Calculated properties

crystal; space group; experiment; theory; result
La7Y2BiP6S2; R-3; -; r²SCAN; "volumetric mass density 5.47 g/cc; formation energy with respect to competing phases 45 meV per atom; E_coh 5.48 eV/atom; total density of states (TDOS) at E_F 0.22 per eV per atom"
cobalt tin tantalum oxide CoSnTa2O8; #71; -; r2SCAN+U; "volumetric mass density 7.93 g/cc; formation energy with respect to competing phases 31 meV per atom"
Sc5Co2; C2/c; -; r²SCAN; "volumetric mass density 4.14 g/cc; formation energy with respect to competing phases 42 meV per atom; E_coh 4.34 eV/atom; total density of states (TDOS) at E_F 1.11 per eV per atom"
InSb2Se2S2Cl; #12; -; r2SCAN+rVV10; "volumetric mass density 5.20 g/cc; formation energy with respect to competing phases 22 meV per atom; E_coh 3.21 eV/atom"
protactinium oxide Pa3O8; #189; -; r²SCAN; "volumetric mass density 7.87 g/cc; E_coh 7.36 eV/atom; total density of states (TDOS) at E_F 0.517 per eV per atom"
TlLa2NbMo2O12; P-1; -; r²SCAN; "volumetric mass density 5.82 g/cc; formation energy with respect to competing phases 4 meV per atom; E_coh 6.20 eV/atom"
Li2MgCrRe2B6P12; #36; -; HSE06; "volumetric mass density 4.70 g/cc; formation energy with respect to competing phases 100 meV per atom"
Ta3Ru2 intermetallic; #65; -; r²SCAN; "volumetric mass density 15.36 g/cc; formation energy with respect to competing phases 47 meV per atom; E_coh 7.63 eV/atom; total density of states (TDOS) at E_F 0.73 per eV per atom"
Nb4Tc4H; P4/mmm; -; r²SCAN; "volumetric mass density 9.72 g/cc; formation energy with respect to competing phases 59 meV per atom; E_coh 6.22 eV/atom; total density of states (TDOS) at E_F 0.46 per eV per atom"
SiS2 (silicon(IV) sulfide); #33; "SiS2 (Ibam): cohesive energy = 4.21 eV per atom (heats of formation); SiS2 (orthorhombic, Ibam): density = 2.04 g/cm³"; r²SCAN; "volumetric mass density 2.30 g/cc; formation energy with respect to competing phases 49 meV per atom; E_coh 4.24 eV/atom"
Cd2SeS; #122; -; r²SCAN; "volumetric mass density 5.16 g/cc; formation energy with respect to competing phases 4 meV per atom; E_coh 2.69 eV/atom"
TiSe; P63/mmc; -; r²SCAN; "volumetric mass density 6.11 g/cc; formation energy with respect to competing phases 64 meV per atom; E_coh 4.82 eV/atom; total density of states (TDOS) at E_F 0.21 per eV per atom"
Mn2Ti3GeO12; #12; -; r2SCAN+U; volumetric mass density 4.83 g/cc
magnesium copper silver antimonide Mg4CuAg3Sb4; #9; -; r²SCAN; "volumetric mass density 6.20 g/cc; formation energy with respect to competing phases 37 meV per atom; E_coh 2.72 eV/atom"
gallium aluminum arsenide GaAl3As4; #215; -; r2SCAN+rVV10; "volumetric mass density 4.12 g/cc; formation energy with respect to competing phases 3 meV per atom; E_coh 3.88 eV/atom"
cesium nickel oxide Cs3NiO3; #14; -; r2SCAN+U; "volumetric mass density 5.11 g/cc; formation energy with respect to competing phases 7 meV per atom"
mercury neptunium oxide HgNpO4; #65; -; r2SCAN+U; "volumetric mass density 8.91 g/cc; formation energy with respect to competing phases -14 meV per atom"
MgTiAs2O8; #35; -; r²SCAN; "volumetric mass density 5.00 g/cc; formation energy with respect to competing phases 99 meV per atom; E_coh 4.97 eV/atom"
barium lanthanum iron oxide Ba2LaFeO6; #225; -; r2SCAN+U; "volumetric mass density 6.33 g/cc; formation energy with respect to competing phases 39 meV per atom"
Ca2YN2; R-3m; -; r2SCAN+rVV10; "volumetric mass density 3.31 g/cc; formation energy with respect to competing phases 16 meV per atom; E_coh 5.03 eV/atom; total density of states (TDOS) at E_F 0.14 per eV per atom"
Zr4O7F; #215; -; r²SCAN; "volumetric mass density 6.12 g/cc; formation energy with respect to competing phases 140 meV per atom; E_coh 7.19 eV/atom; total density of states (TDOS) at E_F 0.66 per eV per atom"
Mn2Al intermetallic; #139; -; r²SCAN; "volumetric mass density 5.61 g/cc; formation energy with respect to competing phases 38 meV per atom; E_coh 3.54 eV/atom; total density of states (TDOS) at E_F 0.77 per eV per atom"
PbGe2O6; #150; -; r²SCAN; "volumetric mass density 7.77 g/cc; formation energy with respect to competing phases 27 meV per atom; E_coh 4.59 eV/atom"
silver mercury cadmium telluride Ag2Hg2CdTe4; #121; -; r2SCAN+rVV10; "volumetric mass density 7.83 g/cc; formation energy with respect to competing phases 85 meV per atom; E_coh 2.26 eV/atom"